Calculated properties

At the r2SCAN+rVV10 level, wurtzite ZnO with Na on 8.33% of the cation sites and Y on 8.33% of the cation sites (stress-free, one quasi-random Zn40Na4Y4O48 cell) (remark: not checked against measurements) shows a lattice constant a of 3.311 Å and a lattice constant c of 5.195 Å.
At the binary-encounter-Bethe (BEB) theory on Hartree-Fock orbitals with an ωB97M-V threshold level, gaseous TiEt (name: ethyltitanium) (remark: not checked against measurements; Hartree-Fock's electronic state may differ from DFT's) shows a total electron-impact ionization cross section at 50 eV of 10.6 Å², a total electron-impact ionization cross section at 70 eV of 10.8 Å², a total electron-impact ionization cross section at 100 eV of 10.2 Å², a total electron-impact ionization cross section at 200 eV of 7.90 Å², a total electron-impact ionization cross section at 500 eV of 4.60 Å² and a total electron-impact ionization cross section at 1000 eV of 2.78 Å².
At the DD-PBE0 level, O interstitial in amorphous In-Ga-Zn-O (In:Ga:Zn = 1:2:1) (peroxide-type site, coordination in charge state 0: O_a (Ga 1.87 Å, Zn 2.22 Å), O_b (Zn 1.96 Å, In 2.15 Å)) (remark: a learned potential made the glass; not checked against measurements, and a related check on crystals missed; a single hole may be bound too weakly; one site in one model) shows a transition level below conduction band (0/-1) of 0.75 eV, a transition level below conduction band (-1/-2) of 2.19 eV, a transition level above valence band (0/-1) of 3.13 eV and a transition level above valence band (-1/-2) of 1.69 eV.
According to CCSD(T)//ωB97X-D3(BJ), the gas-phase dissociative electron attachment e⁻ + Zr(O)H2 → ZrH2⁻ + O (remark: not checked against measurements; some of this molecule's thresholds have a large triples correction) has a thermochemical threshold energy at 0 K of 7.23 eV.
According to rev-vdW-DF2//r2SCAN+rVV10, the reaction [C4H12NSi]* + Mo(NMe2)4 → NMe2* + [C4H12NSi]Mo(NMe2)3* (Mo(NMe2)4 = tetrakis(dimethylamido)molybdenum) at a full inhibitor layer of bis(dimethylamino)dimethylsilane (bound by SiMe2(NMe2)2 → SiC4H12N* + C2H6N*; 1.1 per nm²) on clean (100)-oriented TiN surface (1.78 nm² supercell) (remark: not checked against measurements; a higher saddle may lie on the way; from a constrained structure, not a true saddle) has a transition-state energy (relative to the separated reactants) of 3.56 eV.
According to HSE06 (relaxed in HSE06), interstitial hydrogen in amorphous indium gallium oxide (In:Ga = 1:5) (per-site values, averaged) (remark: a learned potential made the glass; not checked against measurements; leaves out levels buried in the valence band, so may be too shallow; some of its traps are shallow in r2SCAN, and may ionise in a larger cell) has a filled Kohn-Sham defect level relative to the conduction band minimum (charge -1, as a hydroxyl beside two trapped electrons) of -1.68 eV.
According to r2SCAN+rVV10, a C atom (in C4H11O3Si; bonded to 3 H and C; one of 2 alike) of the adsorbed product of the step O-Si(OEt)3* + H2O → O-Si(OH)(OEt)2* + EtOH (earlier: Si(OEt)4 binds at O-H and loses OEt as EtOH) on a-SiO2 functionalized with OH at 4.1 groups/nm² (areal coverage of 0.69 per square nanometer) (remark: one small patch, and a learned potential made the glass; the surface is metastable, as it has a lower form; the product may have lower forms) has a bond length C-H of 1.09 Å, a bond length C-C of 1.51 Å and a height above the adsorbate-free surface's top heavy atom of 2.8 Å.
According to optB88-vdW//rev-vdW-DF2, the orthorhombic ZrSi2(011) surface (space group Cmcm) (outer planes as cut: Si/Si/Zr/Si2 at depths of 0.0/0.4/0.6/1.1 Å, axes: 3.7 × 14.8 × 3.7 Å) (remark: not checked against measurements; the surface reconstructs far from this termination) has a surface energy (at mid-range chemical potentials) of 1.69 J/m².
According to DD-RSH-CAM, a Co interstitial defect in monoclinic HfO2 (remark: a lower state may be missing; this method missed its lab check on levels) has a zero phonon line (hole capture at charge +1) of 4.32 eV, a relaxation energy (hole capture at charge +1) of 1.03 eV, a mean phonon energy (hole capture at charge +1) of 62 meV, a lower bound on the Huang Rhys factor (hole capture at charge +1) of 16.4, a classical barrier to nonradiative capture (hole capture at charge +1) of 2.65 eV and an emission peak if radiative (hole capture at charge +1) of 3.30 eV.
At the r²SCAN level, an O atom (bonded to 1 In and 2 Ga at 1.82 to 2.21 Å) in amorphous In-Ga-O with In:Ga = 1:1 (pristine, quenched model 2) (remark: such values missed their lab check; a learned potential made the glass) shows a quadrupole coupling C_Q of ¹⁷O of 4.44 MHz and a field-gradient asymmetry η of 0.69.
According to r²SCAN, Mg_i in amorphous Si2N2O (q = +1, E_F = E_g/2 above the VBM, average of the lowest-energy sites of all cells) (remark: not checked against measurements; a learned potential made the glass; the guest binds to a flaw of the glass in some cells; charge or spin leaves the guest in some cells) has a solution energy (against bulk Mg) of -0.24 eV and a solution energy (against a free Mg atom) of -1.95 eV.
At the transition-state theory on CCSD(T)//ωB97M-V level, the gas-phase reaction BiH2Cl → BiH + HCl (remark: not checked against measurements; the products need a change of spin) shows a log10 of the high-pressure rate constant in s⁻¹ (200 °C) of -2.2, a log10 of the high-pressure rate constant in s⁻¹ (300 °C) of 0.6 and a log10 of the high-pressure rate constant in s⁻¹ (400 °C) of 2.5.
According to LAK on r2SCAN geometries, a Zn atom (neighbours O at 1.95, 1.95, 1.97 and 2.02 Å; nearest metal Zn at 2.77 Å; 4.14 Å from the defect) at an O vacancy (charge +1; the missing O was bonded to 1 Ga and 2 Zn; nearest metals Ga at 1.7 Å, Zn at 1.9 Å, Zn at 2.3 Å, Ga at 3.0 Å and Ga at 3.5 Å) in amorphous Ga-Zn oxide (Ga:Zn = 1:2) (remark: a learned potential made the glass; this form is never the stable one in HSE06) has a net s spin on the atom (in its PAW sphere) of 0.001 electrons, a net p spin on the atom (in its PAW sphere) of 0.000 electrons and a net d spin on the atom (in its PAW sphere) of 0.002 electrons.
At the PBEsol with a finer k-mesh on r2SCAN+rVV10 geometries level, (0001)-oriented wurtzite AlN between shorted (111)-oriented tantalum electrodes (8 cation layers thick, bcc Ta strained to match the film, abrupt interfaces, single domain) (remark: the same calculation in HSE06 missed its lab check; an electrode reconstructed) shows an electron barrier (interface that the polarization points away from) of 2.09 eV, an electron barrier (interface that the polarization points toward) of 2.16 eV, a hole barrier (interface that the polarization points away from) of 2.14 eV and a hole barrier (interface that the polarization points toward) of 2.06 eV.
At the ωB97M-V//ωB97X-D3(BJ) level, the bimolecular gas-phase abstraction step H + GeCl4 → GeCl3 + HCl shows a reaction enthalpy at 298 K of -50.4 kJ/mol, a Gibbs energy of reaction at 100 °C and 1 bar of -72.7 kJ/mol, a Gibbs energy of reaction at 200 °C and 1 bar of -78.4 kJ/mol, a Gibbs energy of reaction at 300 °C and 1 bar of -83.7 kJ/mol and a Gibbs energy of reaction at 400 °C and 1 bar of -88.9 kJ/mol.
According to HSE06 at r2SCAN's lattice, a C-for-O substitution in β-Ga2O3 (space group C2/m) (charge -1, at a 3-fold site of O, Cs symmetry, local vibrational mode: the 2nd highest of 2) (remark: its lab check passed, but had no case like this) has a harmonic wavenumber of 861 cm-1.